Simulation summary

interstitial H near the interface of SiO2 on relaxed Si0.25Ge0.75(001), 2.8 Å inside a-SiO₂ from interface 2, coordinated by 1 Ge (q = +1) or 1 H (q = -1); HISS (remark: one site in one model; the defect moves or rebonds away from this site; its depth differs with its charge; the same calculation in HSE06 missed its lab check); (+1/0) charge transition level above the VBM of Si₀.₂₅Ge₀.₇₅ 0.42 eV